Simulation summary

Task: estimate the result of a mean-field microkinetic model on optB88-vdW//rev-vdW-DF2 (worse than guessing on published processes) for thermal ALD of ScSi on Sc/Si-terminated ScSi(010) (axes c < a < b) from Sc(acac)3, then SiH3Cl (doses: 10 Pa for 2 s then 100 Pa for 10 s, with 5 s purges, acac: acetylacetonate) (remark: this model missed its lab check; the model has no silicide that is richer in Si; the precursor already loosens a ligand as it lands; the model has no sink for the precursor's carbon, so any that stays limits growth; no growth of ScSi, with solid SiC favoured; that may be false, as this functional puts deposition too far uphill).
Answer: net Sc growth per cycle (100 °C) 0.00 atoms/nm², net Sc growth per cycle (200 °C) 0.00 atoms/nm² and net Sc growth per cycle (400 °C) 0.00 atoms/nm²